First-principles data

crystal, symmetry, system, method, remark, result
diamond cubic Si, Fd-3m, "Ni substitutional, charge +1, spin 1/2, about C3v symmetry, nucleus: Si with 4 Si at 2.35 to 2.36 Å, 5.87 Å from the atom with the most spin, mean of 3 alike", HSE06, sensitive to the k-mesh, spin density integrated over the atom's Voronoi cell 0.028 electrons; PAW-sphere s spin population of the atom 0.002 electrons; Np↑ − Np↓ in the atom's PAW sphere 0.012 electrons; integrated d spin density inside the atomic PAW sphere 0.001 electrons
4H-SiC, P63mc, "interstitial Ni atom, 4H polytype, charge +1, spin 1/2, about Cs symmetry, nucleus: Si with 4 C at 1.85 to 2.00 Å and 1 Ni at 2.26 Å, 2.26 Å from the atom with the most spin", DD-PBE0 on HSE06 geometries, -, spin density integrated over the atom's Voronoi cell 0.019 electrons